Within r2SCAN meta-GGA, NaCl-type mercury(II) oxide (at a pressure of 8 GPa) is found to have a D(E) averaged from about 0.2 eV below to about 0.2 eV above EF of 0.350 states/eV per atom and an average Fermi velocity of 3.164 10⁵ m/s.
Within BLYP, CoIrNb2 (space group R-3m) (remark: doubtful: it includes the strain energy of another functional's geometry) is found to have a ΔEf of -0.1 eV/atom.
CrVP8 (space group C2) (at the lattice parameters of TiCrP8) was studied in r2SCAN meta-GGA (remark: doubtful), where its avg. NN distance rNN equals 2.242 Å and its mean bond length between the V site and its 6 nearest neighbours equals 2.439 Å.
Al2NP (space group Pmma) was studied in rev-vdW-DF2, where its theoretical Eg^dir equals 0.326 eV.
CuCoLa2Si4 (space group Amm2) was studied in r2SCAN meta-GGA, where its density equals 5.830 g/cc, its avg. NN distance rNN equals 2.536 Å, its a-axis length equals 4.099 Å, its lattice parameter b equals 4.262 Å, its unit cell dimension c equals 16.72 Å and its mean bond length between the Co site and its 5 nearest neighbours equals 2.331 Å.
Ni5Fe2W (space group I4/mmm) was studied in rev-vdW-DF2, where its magnetization M equals 0.7 μB/atom.
Within SevenNet-0 (machine-learned potential), Sr2YRuO6 (strontium yttrium ruthenate) (space group C2/m) is found to have a lowest ω_opt(Γ) (< 0 if imaginary) of 72.50 1/cm.
AlGa2N2P (space group Imm2) was studied in GAM, where its bulk modulus B0 equals 118 GPa.
Within HSE06+D3, CH4N2Se (space group P21/c) is found to have a theoretical Eg^dir of 4.902 eV.
LiSc2CSn (space group P4/mmm) was studied in r2SCAN meta-GGA, where its ΔEf equals -0.6 eV/atom.
Within r²SCAN+rVV10, Ti3Te4 (space group R-3m) is found to have a D(E) averaged from about 0.2 eV below to about 0.2 eV above EF of 0.811 states/eV per atom.
C12H12N2Te2 (space group P-1) was studied in PET-OMat-S+D3(BJ) (machine-learned potential), where its lowest ω_opt(Γ) (< 0 if imaginary) equals 51.30 1/cm.
ZnSr4O5 (space group I4/m) was studied in MACE-MPA-0 (machine-learned potential), where its average volume per atom equals 16 Å³/atom.
Within PET-OMat-S (machine-learned potential), Cu3Ni4Co (space group P2/m) (+2% (001) biaxial strain) is found to have an energy relative to the unstrained structure of 9.309 meV per atom and a mean in-plane stress (negative in compression) of 6.395 GPa.
Within PET-MAD-S 1.6 (machine-learned potential), Sc3Ga2Al3P8 (space group Cmm2) (+1.6% biaxial strain in the (001) plane) is found to have an average volume per atom of 23 Å³/atom.
Ag2Ba (space group Imma) (at the lattice parameters of BaZn2) was studied in r2SCAN meta-GGA, where its bulk modulus B0 equals 55 GPa.
Within DFT-LDA, C4H21NO6 (space group P21/m) (at 0.5 GPa) (remark: doubtful: the cell isn't fully relaxed) is found to have a conduction-band effective mass of 1.87 mₑ.
Within r2SCAN meta-GGA, PdCaSi3 (space group Cmmm) (at the lattice parameters of CaNiSi3) is found to have a theoretical electronic band gap of 0.0 eV.
Within MACE-MPA-0 (machine-learned potential), WLuN3 (space group C2/m) (remark: doubtful: it relaxed to a cell whose proportions differ from the given one's by over 8%) is found to have a ΔEf of -1.1 eV/atom.
CSe2 (space group Pa-3) (at 0.5 GPa) was studied in GW (G0W0 from PBE), where its theoretical electronic band gap equals 4.0 eV.
Within PBEsol+SOC, ZrFeRhGa (space group F-43m) is found to have a D(E) averaged from about 0.2 eV below to about 0.2 eV above EF of 0.168 states/eV per atom and an average Fermi velocity of 2.788 10⁵ m/s.
Sn3Mg (space group P4/mmm) was studied in DFT (PBEsol), where its D(E) averaged from about 0.4 eV below to about 0.4 eV above EF equals 0.486 states/eV per atom and its highest zone-center phonon frequency of the computed cell equals 151.2 1/cm.
Within EAM (force field), Ni9PdCo2 (space group P4/mmm) is found to have a lowest ω_opt(Γ) (< 0 if imaginary) of 99.17 1/cm.
Within HSE06 hybrid DFT, Cd3PbSSe3 (space group P3m1) is found to have a theoretical Eg^dir of 1.987 eV and a harmonic mean of the directional hole effective masses of 0.789 mₑ.
Ru2YGeSi (space group I4mm) was studied in r2SCAN meta-GGA, where its theoretical electronic band gap equals 0.0 eV.
Zn3STe2 (space group P3m1) (-0.5% strain applied along the [1-100] axis) was studied in r2SCAN meta-GGA, where its conduction-band effective mass equals 0.17 mₑ.
Within PET-MAD-S 1.6 (machine-learned potential), Pb5In7 (space group Pmm2) (+0.75% (001) biaxial strain) is found to have an average volume per atom of 28 Å³/atom.
Cu2Ti2GeSiSb2 (space group P-4m2) (at the lattice parameters of Zr2Cu2GeSiSb2) was studied in r2SCAN meta-GGA, where its elastic stiffness constant C33 equals 87.82 GPa, its elastic stiffness constant C44 equals 37.51 GPa, its Poisson's ratio (Voigt–Reuss–Hill average) equals 0.270, its polycrystalline longitudinal sound velocity equals 4.302 km s⁻¹, its transverse wave speed cT in a polycrystalline solid equals 2.415 km s⁻¹ and its Debye temperature (elastic) equals 302.3 K.
Sn4CuPt3Ba2 (space group P-4m2) (at a pressure of 1 GPa) was studied in r2SCAN meta-GGA, where its volume change equals -1.152 %.
AuCs5O2Te (space group P4/mmm) was studied in HSE06 hybrid DFT, where its average volume per atom equals 39 Å³/atom.
Mg2V3HfC2 (space group P3m1) was studied in PET-OMat-S (machine-learned potential), where its average volume per atom equals 15 Å³/atom.
Within DFT (PBEsol), Cu6LuO8 (space group Fm-3m) is found to have a Poisson's ratio (Voigt–Reuss–Hill average) of 0.375, a polycrystalline longitudinal sound velocity of 5.803 km s⁻¹, a transverse wave speed cT in a polycrystalline solid of 2.593 km s⁻¹ and a Debye temperature (elastic) of 372.5 K.